Calculations on Ca2Ni (I4/mcm) (on the lattice of Ca2Rh) with DFT-PBEsol yield a density of states within about 0.2 eV of the Fermi energy of 0.674 states/eV per atom, an intraband plasma frequency ωp (isotropic average) of 3.058 eV, an in-plane Drude plasma frequency of 2.874 eV, an intraband plasma frequency ωp (E ∥ c) of 3.397 eV, a product of resistivity and electron mean free path, averaged over directions of 20.37 10⁻¹⁶ Ω m² and a basal-plane ρλ of 23.65 10⁻¹⁶ Ω m².

With DFT-HSE06, we obtain for Y2InAl (Amm2) (same cell size and shape as Y2InSn) a density of states within about 0.2 eV of the Fermi energy of 0.688 states/eV per atom.